Simulation summary

SrCdH2O2F2 in Pm
functional: HSE06
calculated Eg^dir: 4.958 eV

RbAlPH in #186
functional: HSE06
calculated Eg^dir: 3.479 eV